SevenNet-l3i5 (machine-learned potential) predicts that WVZrSnS₈ in P1̄, #2 has a mean atomic volume of 22 Å^3/atom.
HSE predicts that Cu₂MgSiSeSTe₂ in Cm, #8 has a calculated VBM–CBM gap of 1.5 eV.
r²SCAN predicts that ordered In₀.₂₅Al₀.₇₅P in Amm2, #38 (external pressure of 6 GPa) has a cell length a of 3.863 Å, a lattice constant b of 7.731 Å, a cell parameter along the c axis of 10.92 Å, a theoretical density of 3.257 g/cc, a mean nearest-neighbour distance of 2.339 Å and a shortest In–X distance (X in the first shell) of 2.451 Å.
PET-MAD-S 1.6 (machine-learned potential) predicts that SrLa₂Hg₃ in P4/mmm, #123 ([100]–[001] shear strain: +3%) (remark: without LO-TO splitting) has a highest phonon wavenumber at q = 0 (without LO–TO splitting) of 114 cm⁻¹.
GGA-PBEsol gives Ga₂Al₂As₃Bi in Fmm2, #42 (remark: doubtful: the gap is so narrow that the bands may be inverted) a CBM effective mass of 0.03 m₀.
r²SCAN gives B4P3Sb in Amm2 (+0.75% uniaxial strain along [001]) a distance from antimony to the furthest atom in its first coordination sphere of 2.192 Å and an average lateral strain of -0.135 %.
HSE06+BSE gives CdHfO₃ in R3̄, #148 a n at 589 nm including e–h interaction of 2.188.
DFT-LDA gives MgHfIrRh in F4̄3m, #216 a ΔE_f of -0.9 eV/atom.
r2SCAN+D4 predicts that CaI2 in R-3m has a mean atomic volume of 41 Å^3/atom.
r²SCAN gives Hf₂AuC in R3m, #160 (using the Nb₂AuC cell parameters) a mean nearest-neighbour distance of 2.375 Å and an average distance from the Hf site to its 3 nearest neighbors of 2.220 Å.
rMS-RPBEl gives Ta₃Cr in Pm3̄n, #223 a mean density of states in a window of roughly ±0.2 eV centred on E_F of 0.847 states/eV per atom, a spin polarization around the Fermi energy of -19.95 % and a largest atomic spin magnetic moment of 2.230 μ_B.
AM05 predicts that BaCaZn₂Al₂ in P3̄m1, #164 has a mean density of states in a window of roughly ±0.2 eV centred on E_F of 0.476 states/eV per atom.
SevenNet-0 (machine-learned potential) predicts that Ti₄ZnC₂S in P6̄m2, #187 has a bulk modulus B_0 of 126 GPa.
r2SCAN+D3(BJ) predicts that Au₂P₂Se₃S in Cm, #8 has a mean atomic volume of 24 Å^3/atom.
PBEsol+SOC predicts that Li2RaSiS4 in I-42m has a calculated E_g (direct) of 2.638 eV.
RPA@r2SCAN predicts that In₃As₂ in P3̄m1, #164 has a ΔE_f of 0.0 eV/atom.
SevenNet-0 (machine-learned potential) predicts that BaSr₂GaO in P4/mmm, #123 has a mean atomic volume of 29 Å^3/atom.
HSE predicts that ordered Hg₀.₅Zn₀.₅Te in Pmc2₁, #26 has a calculated VBM–CBM gap of 1.0 eV.
HSE predicts that CoPtH6 in R-3 has a calculated VBM–CBM gap of 0.0 eV.
GGA-PBEsol predicts that Si5C3 in I-42m has a mean atomic volume of 12 Å^3/atom.
GGA-PBEsol gives ordered In₀.₇₅Al₀.₂₅N in R3̄m, #166 a theoretical density of 7.750 g/cc, a mean nearest-neighbour distance of 2.230 Å, a cell length a of 3.178 Å, a cell parameter along the c axis of 31.41 Å and an average distance from the In site to its 6 nearest neighbors of 2.296 Å.
HSE gives TiPt₂Ni in P4/mmm, #123 a mean density of states in a window of roughly ±0.2 eV centred on E_F of 0.159 states/eV per atom and a mean magnitude of the group velocity on the Fermi surface of 4.256 10⁵ m/s.
GGA-PBEsol gives ZnIn₂S₂Se₂ in P1, #1 (external pressure of 6 GPa) a minimum optical phonon frequency ω_min at the Γ point (imaginary modes negative) of 68.90 cm⁻¹.
HSE03+SOC gives TiNb₃C₂P₂ in P3m1, #156 a mean density of states in a window of roughly ±0.2 eV centred on E_F of 0.236 states/eV per atom.